| Formula | System | Method | Remark | Result |
|---|---|---|---|---|
| Ru(CH3C(CH2)C(CH2)CH2) adsorbate on the Ru(10-15) slab | - | rev-vdW-DF2 | - | nearest-neighbor distance from adsorbate Ru to surface Ru 2.49 Å; nearest surface Ru distance from adsorbate C 2.14 Å; intramolecular Ru–C bond length of the adsorbed species 2.09 Å; longest C-C bond length in the adsorbate 1.51 Å |
| amorphous InGaZnO4 with a low mass density of 4.75 g cm⁻³ | Ga atom (bonded to 4 O; 3.01 Å from the defect) at an O vacancy holding two H (charge 0; as two H on metals; the missing O was bonded to 2 In, 1 Ga and 1 Zn; nearest metals In at 2.0 Å, Ga at 2.3 Å, In at 2.5 Å, Zn at 2.5 Å and Zn at 3.4 Å) | LAK on r²SCAN geometries | such values missed their lab check; a learned potential made the glass | C_Q(⁷¹Ga) -20.0 MHz |
| α-cristobalite SiO2(101) terminated by 4.9 non-geminal single silanol groups per nm² | reaction O-SiPh(OMe)2* + H2O → O-SiPh(OH)(OMe)* + MeOH (co-reactant's ligand exchange; following O-H* + SiPh(OMe)3 → O-SiPh(OMe)2* + MeOH; the grafted Si is bonded to one O of the surface), 1.63 nm² simulation cell | rev-vdW-DF2//r²SCAN+rVV10 | not checked against measurements | energy of adsorption before reaction, with negative values for bound states -0.72 eV; energy of the separated products relative to the separated reactants 0.10 eV; E(separated products, best site found) − E(separated reactants) -0.03 eV; reaction energy excluding product desorption (separated reactants to adsorbed products) -0.61 eV; desorption energy of the volatile product 0.71 eV |
| monoclinic HfO2 | interstitial ruthenium atom, charge +1, spin 1/2, about Ci symmetry, nucleus: Hf with 7 O at 2.03 to 2.28 Å, 4.72 Å from the atom with the most spin, mean of 2 alike | PBEsol on HSE06 geometries | - | site spin magnetisation (Voronoi-cell integration) 0.009 electrons |